GGA-PBEsol predicts that Rb2SiF6 in Fm-3m has a calculated bandgap of 7.25 eV. GGA-PBEsol gives SrPd2P2 in Fmmm an electronic density of states near the Fermi level (within about 0.4 eV) of 0.387 states/eV per atom, a polycrystalline shear modulus in the Voigt-Reuss-Hill approximation of 57.02 GPa, a modulus of elasticity (Hill average) of 147.4 GPa, a Poisson's ratio (Voigt–Reuss–Hill average) of 0.293, a longitudinal wave velocity of the polycrystalline aggregate of 5.267 km/s and a vt (polycrystal) of 2.852 km/s. PET-MAD-S 1.6 (machine-learned potential) gives cubic diamond (C) (+2% biaxial strain in the (001) plane, other dimensions held) an energy difference ΔE with respect to the unstrained lattice of 14.95 meV/atom and an average in-plane normal stress (+ tensile, − compressive) of 20.72 GPa. LDA gives hexagonal Na3Sb in P6_3/mmc (+2% biaxial strain in the (0001) plane, other dimensions held) a calculated bandgap of 0.43 eV. When unstrained Na3Sb (α, P63/mmc) is measured, the band gap is 1.1 eV. GGA-PBEsol predicts that Ta in Im-3m has an electronic density of states near the Fermi level (within about 0.2 eV) of 1.305 states/eV per atom, an average vF of 6.122 10⁵ m/s, an unscreened plasma energy averaged over polarisation directions of 9.091 eV and an orientationally averaged ρλ figure of merit of 4.126 10⁻¹⁶ Ω m². In experiments on it, the plasma energy is 6.2 eV. GGA-PBEsol predicts that zinc-blende SiC has a unit-cell edge length a of 4.359 Å, a calculated density of 3.215 g cm⁻³, an average distance from each atom to its closest neighbor of 1.888 Å and a shortest distance between silicon and a neighbouring atom of 1.888 Å. As measured, it has a = 4.35 Å (fcc) and a density of 3.17 g/cm³ (β, fcc). HSE06@PBE gives Li3Sb in Fm-3m (-2.25% uniaxial strain along [111]) a calculated bandgap of 1.14 eV. Measurements on unstrained Li3Sb (β, Fm-3m) find a band gap of 1.25 eV. r²SCAN predicts that WC-type ZrTe (remark: doubtful) has an electronic density of states near the Fermi level (within about 0.2 eV) of 0.128 states/eV per atom.